* α-quartz SiO2 in P3221, Se on O's site, net spin 1 μB at charge -1 and 0 μB at charge -2, in a metastable form at charge -1: DFT-HSE06 (remark: one charge is never the lowest (negative U); such values missed their lab check) Franck–Condon shift d_FC in charge state -1, from the geometry of charge state -2 0.99 eV, dimensionless Huang–Rhys coupling constant S for the defect relaxing in charge state -1 from its charge -2 geometry 36, effective phonon energy ħΩ in charge state -1, along the -1/-2 configuration coordinate 20 meV, Franck–Condon shift d_FC in charge state -2, from the geometry of charge state -1 1.07 eV, dimensionless Huang–Rhys coupling constant S for the defect relaxing in charge state -2 from its charge -1 geometry 38, effective phonon energy ħΩ in charge state -2, along the -1/-2 configuration coordinate 21 meV
* 4H-SiC in P63mc, No. 186, tungsten interstitial, total magnetic moment 1 μB for q = +3 and 0 μB for q = +2: DD-r2SCAN (remark: such values missed their lab check) Franck–Condon shift d_FC in charge state +3, from the geometry of charge state +2 0.39 eV, dimensionless Huang–Rhys coupling constant S for the defect relaxing in charge state +3 from its charge +2 geometry 11, effective phonon energy ħΩ in charge state +3, along the +3/+2 configuration coordinate 28 meV, Franck–Condon shift d_FC in charge state +2, from the geometry of charge state +3 0.43 eV, dimensionless Huang–Rhys coupling constant S for the defect relaxing in charge state +2 from its charge +3 geometry 12, effective phonon energy ħΩ in charge state +2, along the +3/+2 configuration coordinate 30 meV
* wurtzite GaN in P63mc, Si on N's site, net spin 2 μB at charge +1 and 1 μB at charge 0: DFT-r2SCAN (remark: one charge is never the lowest (negative U); the same atoms are lower as another defect; such values missed their lab check) Franck–Condon shift d_FC in charge state +1, from the geometry of charge state 0 0.43 eV, dimensionless Huang–Rhys coupling constant S for the defect relaxing in charge state +1 from its charge 0 geometry 11, effective phonon energy ħΩ in charge state +1, along the +1/0 configuration coordinate 31 meV, Franck–Condon shift d_FC in charge state 0, from the geometry of charge state +1 0.49 eV, dimensionless Huang–Rhys coupling constant S for the defect relaxing in charge state 0 from its charge +1 geometry 12, effective phonon energy ħΩ in charge state 0, along the +1/0 configuration coordinate 34 meV
* 2H-AlN, silicon substitutional on nitrogen, total magnetic moment 2 μB for q = +1 and 1 μB for q = 0: HISS (remark: such values missed their lab check) Franck–Condon shift d_FC in charge state +1, from the geometry of charge state 0 0.82 eV, dimensionless Huang–Rhys coupling constant S for the defect relaxing in charge state +1 from its charge 0 geometry 17, effective phonon energy ħΩ in charge state +1, along the +1/0 configuration coordinate 42 meV, Franck–Condon shift d_FC in charge state 0, from the geometry of charge state +1 0.85 eV, dimensionless Huang–Rhys coupling constant S for the defect relaxing in charge state 0 from its charge +1 geometry 15, effective phonon energy ħΩ in charge state 0, along the +1/0 configuration coordinate 48 meV
* monoclinic HfO2 in P21/c, Nb on Hf's site next to a vacancy of O, on the O site with 4 Hf neighbours at a mean 2.20 Å, net spin 2 μB at charge -1 and 1 μB at charge -2: DD-r2SCAN (remark: such values missed their lab check) Franck–Condon shift d_FC in charge state -1, from the geometry of charge state -2 0.87 eV, dimensionless Huang–Rhys coupling constant S for the defect relaxing in charge state -1 from its charge -2 geometry 24, effective phonon energy ħΩ in charge state -1, along the -1/-2 configuration coordinate 28 meV, Franck–Condon shift d_FC in charge state -2, from the geometry of charge state -1 0.76 eV, dimensionless Huang–Rhys coupling constant S for the defect relaxing in charge state -2 from its charge -1 geometry 21, effective phonon energy ħΩ in charge state -2, along the -1/-2 configuration coordinate 28 meV
* beta-Si3N4, tantalum substitutional on silicon, total magnetic moment 0 μB for q = +1 and 1 μB for q = 0: HISS (remark: such values missed their lab check) Franck–Condon shift d_FC in charge state +1, from the geometry of charge state 0 0.80 eV, dimensionless Huang–Rhys coupling constant S for the defect relaxing in charge state +1 from its charge 0 geometry 16, effective phonon energy ħΩ in charge state +1, along the +1/0 configuration coordinate 42 meV, Franck–Condon shift d_FC in charge state 0, from the geometry of charge state +1 0.77 eV, dimensionless Huang–Rhys coupling constant S for the defect relaxing in charge state 0 from its charge +1 geometry 16, effective phonon energy ħΩ in charge state 0, along the +1/0 configuration coordinate 40 meV
* diamond-cubic Ge in Fd-3m, No. 227, monovacancy complexed with a hydrogen interstitial, total magnetic moment 1 μB for q = -2 and 0 μB for q = -3: DD-r2SCAN (remark: less sure for a partly filled level; such values missed their lab check) Franck–Condon shift d_FC in charge state -2, from the geometry of charge state -3 0.05 eV, dimensionless Huang–Rhys coupling constant S for the defect relaxing in charge state -2 from its charge -3 geometry 3.4, effective phonon energy ħΩ in charge state -2, along the -2/-3 configuration coordinate 13 meV, Franck–Condon shift d_FC in charge state -3, from the geometry of charge state -2 0.05 eV, dimensionless Huang–Rhys coupling constant S for the defect relaxing in charge state -3 from its charge -2 geometry 3.7, effective phonon energy ħΩ in charge state -3, along the -2/-3 configuration coordinate 14 meV
* cubic GaAs, arsenic vacancy, total magnetic moment 1 μB for q = 0 and 0 μB for q = -1: HISS (remark: one charge is never the lowest (negative U); such values missed their lab check) Franck–Condon shift d_FC in charge state 0, from the geometry of charge state -1 0.67 eV, Franck–Condon shift d_FC in charge state -1, from the geometry of charge state 0 0.72 eV
* diamond cubic Si in Fd-3m, C on Si's site next to interstitial Cu, net spin 1 μB at charge 0 and 0 μB at charge -1, in a metastable form at charge 0: DFT-r2SCAN (remark: one charge is never the lowest (negative U); the pair isn't bound at some charges; such values missed their lab check) Franck–Condon shift d_FC in charge state 0, from the geometry of charge state -1 0.40 eV, Franck–Condon shift d_FC in charge state -1, from the geometry of charge state 0 0.29 eV
* HfZrO4 in Pc, No. 7, tungsten substitutional on hafnium, total magnetic moment 2 μB for q = 0 and 3 μB for q = -1: DFT-HSE06 (remark: such values missed their lab check) Franck–Condon shift d_FC in charge state 0, from the geometry of charge state -1 1.39 eV, dimensionless Huang–Rhys coupling constant S for the defect relaxing in charge state 0 from its charge -1 geometry 44, effective phonon energy ħΩ in charge state 0, along the 0/-1 configuration coordinate 27 meV, effective phonon energy ħΩ in charge state -1, along the 0/-1 configuration coordinate 21 meV
* sapphire (Al2O3), iron substitutional on aluminum, total magnetic moment 3 μB for q = +2 and 2 μB for q = +1: DFT-HSE06 (remark: such values missed their lab check) Franck–Condon shift d_FC in charge state +2, from the geometry of charge state +1 0.84 eV, dimensionless Huang–Rhys coupling constant S for the defect relaxing in charge state +2 from its charge +1 geometry 10, effective phonon energy ħΩ in charge state +2, along the +2/+1 configuration coordinate 70 meV, Franck–Condon shift d_FC in charge state +1, from the geometry of charge state +2 0.90 eV, dimensionless Huang–Rhys coupling constant S for the defect relaxing in charge state +1 from its charge +2 geometry 10, effective phonon energy ħΩ in charge state +1, along the +2/+1 configuration coordinate 74 meV
* InGaZnO4 in P2/m, No. 10, gold substitutional on gallium, ordered-cation model, N↑ − N↓ equivalent to 0 μB at q = 0 and 1 μB at q = -1: DFT-HSE06 (remark: such values missed their lab check) Franck–Condon shift d_FC in charge state 0, from the geometry of charge state -1 1.13 eV, dimensionless Huang–Rhys coupling constant S for the defect relaxing in charge state 0 from its charge -1 geometry 49, effective phonon energy ħΩ in charge state 0, along the 0/-1 configuration coordinate 19 meV, Franck–Condon shift d_FC in charge state -1, from the geometry of charge state 0 1.36 eV, dimensionless Huang–Rhys coupling constant S for the defect relaxing in charge state -1 from its charge 0 geometry 68, effective phonon energy ħΩ in charge state -1, along the 0/-1 configuration coordinate 17 meV
* monoclinic ZrO2 in P21/c, No. 14, ruthenium substitutional on zirconium, total magnetic moment 1 μB for q = -1 and 0 μB for q = -2: DFT-HSE06 (remark: such values missed their lab check) Franck–Condon shift d_FC in charge state -1, from the geometry of charge state -2 0.94 eV, dimensionless Huang–Rhys coupling constant S for the defect relaxing in charge state -1 from its charge -2 geometry 20, effective phonon energy ħΩ in charge state -1, along the -1/-2 configuration coordinate 40 meV, Franck–Condon shift d_FC in charge state -2, from the geometry of charge state -1 0.86 eV, dimensionless Huang–Rhys coupling constant S for the defect relaxing in charge state -2 from its charge -1 geometry 19, effective phonon energy ħΩ in charge state -2, along the -1/-2 configuration coordinate 36 meV
* zincblende GaSb, titanium substitutional on gallium: DFT-HSE06 (remark: an unsure finite-size correction; unreliable, as a larger cell changes the relaxation energy greatly; this method missed its lab check on levels) lattice relaxation energy for hole capture by the -1 charge state 0.07 eV
* β-Ga2O3, nitrogen interstitial, spin-polarized, total moment 1 μB at charge state 0 and 0 μB at charge state -1, not the lowest-energy structure but a metastable one at charge state -1: HISS (remark: such values missed their lab check) Franck–Condon shift d_FC in charge state 0, from the geometry of charge state -1 1.45 eV, dimensionless Huang–Rhys coupling constant S for the defect relaxing in charge state 0 from its charge -1 geometry 43, effective phonon energy ħΩ in charge state 0, along the 0/-1 configuration coordinate 29 meV, Franck–Condon shift d_FC in charge state -1, from the geometry of charge state 0 1.50 eV, dimensionless Huang–Rhys coupling constant S for the defect relaxing in charge state -1 from its charge 0 geometry 39, effective phonon energy ħΩ in charge state -1, along the 0/-1 configuration coordinate 34 meV
* c-In2O3, sulfur substitutional on oxygen, spin-polarized, total moment 0 μB at charge state +4 and 1 μB at charge state +3, not the lowest-energy structure but a metastable one at charge state +4: DFT-HSE06 (remark: the same atoms are lower as another defect; one charge is never the lowest (negative U); from an extrapolated curve; such values missed their lab check) Franck–Condon shift d_FC in charge state +4, from the geometry of charge state +3 1.95 eV, Franck–Condon shift d_FC in charge state +3, from the geometry of charge state +4 2.94 eV